Computed values

Compound & Symmetry & Case & Method & Energy relative to the unstrained structure [meV per atom] & Mean in-plane stress (negative in compression) [GPa] \\
\hline
Ti3Ag & Pm-3m & -2% biaxial strain in the (001) plane & PET-OMat-S (machine-learned potential) & 5.014 & -2.747 \\
Cs₂RbAsBr₆ & #225 & +1.5% biaxial strain in the (001) plane & PET-OMat-S (machine-learned potential) & 1.828 & 0.440 \\